Task: estimate the vdW-DF3-opt2 result for V3Rh7 (C2/m).
Answer: computed band gap 0.00 eV

Task: estimate the DFT (PBEsol) result for HfSnO4(010) (No. 13) (11.5 Å slab).
Answer: ionization energy 7.16 eV